First-principles data

LAK on r2SCAN geometries run on amorphous Ga-Zn-O with Ga:Zn = 2:1, O atom (bonded to 3 Ga; 3.71 Å from the defect) at interstitial H (charge -1; as a hydroxyl; nearest metals Ga at 2.4 Å, Zn at 2.5 Å, Zn at 2.7 Å, Ga at 3.2 Å and Ga at 3.2 Å) (remark: such values missed their lab check; a learned potential made the glass; metals trap two of the electrons) finished: quadrupole coupling C_Q of ¹⁷O = 4.60 MHz